Computed values

Within r2SCAN, W substituting for Ti at the coincidence interface of C54 TiSi2(001) with Si-terminated 3C-SiC(111) (one solute atom per 0.59 nm², matched at 3:7 surface cells, rotated by 10.7°, SiC strained by 1.6% and 1%, with a the shortest axis and c the longest) (remark: not checked against measurements; an idealized interface, with no sites tried inside the SiC) is found to have a segregation energy from a substitutional site in bulk TiSi2 (negative if bound) (most stable site) of 0.07 eV.